Simulation summary

r2SCAN+rVV10 predicts that H-terminated Si(111) (one H per top Si atom) with 5.2 HF per nm² adsorbed (1.15 nm² slab cell) (remark: a rebuilt layer, which a real surface needn't reach; from a provisional projection) has an initial-state average ICOHP of the back bonds to Si left unbroken, for surface Si that gains 1 added H neighbours of -5.54 eV and a mean ICOHP of remaining silicon–silicon back bonds after the modification at surface Si attached to 1 added H of -5.60 eV.